## AgZn$_{5}$ (P$\bar{6}$2m, No. 189), neutral B interstitial (B$_{i}$), supercell of 36 atoms, under zinc-rich conditions
OFR2 results
remark: doubtful: it includes the strain energy of another functional's geometry
E$_{form}$: 2.6 eV